First-principles data

Be1 O2 Zn1(110) surface [I-42d], 9.0 Å film
functional: HSE06@PBE
calculated minimum vertical band gap: 4.700 eV

Bi1 In2 Sb1 [P4mm], two-dimensional crystal, 1 layer
functional: PET-OMat-S (machine-learned potential)
remark: doubtful: it includes the strain energy of another functional's geometry
formation enthalpy: 0.13 eV/atom

Ga2AsBi [C222], neutral Ga interstitial, under -1.5% of biaxial strain in the (110) plane (on the ordered crystal's own axes), 32-atom cell, from the pure elements
functional: PBE+D3(BJ)
remark: doubtful: it includes the strain energy of another functional's geometry
defect formation enthalpy ΔHf: 0.85 eV

Cd3 Se2 Te1 [Cmc2_1]
functional: r²SCAN
calculated band gap: 0.71 eV

Bi1 O6 Ru2 Ti1 [R3]
functional: r²SCAN
DOS within ~0.4 eV of EF: 0.468 states/eV per atom

HfTiSi2 [Pmc21]
functional: DFT-LDA
remark: doubtful: it includes the strain energy of another functional's geometry
formation enthalpy: -0.85 eV/atom

Co1 Ru1 Si2(001) surface [P2_1], 9.1 Å film
functional: GGA-PBEsol
specific surface energy: 2.10 J/m^2

Mo2 S1 Te3 [Cm], two-dimensional crystal, 2 layers
functional: r²SCAN
calculated minimum vertical band gap: 0.804 eV